We ran r²SCAN on Li4BeF6 (space group P-1, triclinic) and found that its G-modulus is 17 GPa and its modulus of elasticity in tension is 44 GPa.
When the (103) surface of Mg2Ni2H5 (space group P4/mmm) (no spin) is calculated with r²SCAN, the work function φ is 3.48 eV.
We ran r²SCAN on NiPdGe (space group P4/nmm) and found that its atomic volume is 13.5 Å³/atom.
When CuZn2InSe4 (space group Cm, monoclinic) is calculated with r²SCAN, the net spin moment is 0.00 μ_B/atom.